Computed values

A neutral Y vacancy (13-fold site) in Y9Al3N2 in P-3m1 (28-atom cell) was studied in DFT (r2SCAN), where its density of states within about 0.4 eV of the Fermi energy equals 0.611 states/eV per atom.
The point defect Ir_Zn⁰ in Ir₇Zn intermetallic in Fm3̄m (32-site supercell) was studied in r2SCAN+SOC (remark: doubtful), where its density of states within about 0.4 eV of the Fermi energy equals 0.840 states/eV per atom.
Within DFT (PBEsol), ScZrIr₂ intermetallic in P4/mmm is found to have a density of states within about 0.4 eV of the Fermi energy of 0.610 states/eV per atom.
Within DFT (PBEsol), the point defect Pd_Fe⁰ in FePtPd₂ intermetallic in P4/mmm (32-site supercell) is found to have a density of states within about 0.4 eV of the Fermi energy of 0.992 states/eV per atom, a spin polarisation in the vicinity of the Fermi level of -31.54 %, a total magnetic moment per cell of 30.18 μB and a largest on-site spin moment of 3.311 μB.
A neutral Te-on-Re antisite in HfRe3S4Te4 in R3m (24-atom cell) was studied in hybrid DFT (HSE06), where its density of states within about 0.4 eV of the Fermi energy equals 0.313 states/eV per atom.
Cd substituting for Au in Y2Au in Pnma (1 in 8) was studied in r2SCAN-L, where its density of states within about 0.4 eV of the Fermi energy equals 0.835 states/eV per atom.
U4Ir4GaSn in P4/m was studied in PBEsol+SOC (remark: doubtful), where its density of states within about 0.4 eV of the Fermi energy equals 1.865 states/eV per atom, its largest on-site spin moment equals 0.490 μB, its maximum absolute m_orb over all atomic sites equals 0.853 μB and its ΔH_mix relative to U₂Ir₂Sn (P4/mbm) and U₂Ir₂Ga (P4/mbm) equals -2.871 meV per atom.
Sc₂Pd₃Au₄ intermetallic in C2/m was studied in hybrid DFT (HSE06), where its density of states within about 0.4 eV of the Fermi energy equals 0.368 states/eV per atom.